| Compound | Case | Functional | Remark | Result |
|---|---|---|---|---|
| Nb–Ba pair (neutral atoms, isolated) | lowest-energy spin-unrestricted solution found | scalar-relativistic r2SCAN | spin-contaminated, so the true ground state's may differ | N↑ − N↓ at 0.6 Å separation 1; N↑ − N↓ at 2.4 Å separation 5; N↑ − N↓ at 2.6 Å separation 5 |
| β-Si3N4(0001) with 6.0 F and 6.0 NH per nm² | surface N atom (bonded to 3 Si; 2.7 Å below the surface's top heavy atom; one of 12 alike) | PBEsol ΔSCF on r2SCAN+rVV10 geometries | its lab check passed, but had no case like this | N 1s binding energy (referenced to the vacuum level, calibrated to one measured line) 402.83 eV |